formula; space group; functional; net magnetization [Bohr magnetons per atom]
Cu5Co7; P3m1; hybrid DFT (HSE06); 1.11